Simulation summary

Q: What does HSE06 on r²SCAN geometries give for an O atom (bonded to 2 In and 1 Ga; 3.12 Å from the defect) at an O vacancy (charge +2; the missing O was bonded to 2 In and 1 Ga; nearest metals In at 2.4 Å, Ga at 2.5 Å, In at 2.6 Å, Ga at 3.2 Å and In at 3.4 Å) in amorphous InGaZnO4 with a low mass density of 5.24 g cm⁻³ (remark: such values missed their lab check; a learned potential made the glass)?
A: The oxygen-17 quadrupolar coupling C_Q is 5.27 MHz.